Calculated properties

a free-standing (210) film of 8 cation layers cut from antipolar orthorhombic (Pbca) ZrO2, indexed on a 10.1 × 5.3 × 5.1 Å cell, with 3 H2O taken up on each face per 74 Å² cell | LDA on r²SCAN+rVV10 geometries (remark: not checked against measurements) | energy with respect to the bulk monoclinic (P21/c) phase and isolated H2O at 0 K: 151.7 meV per cation | E(parent bulk) − E(monoclinic P21/c bulk): 26.4 meV per cation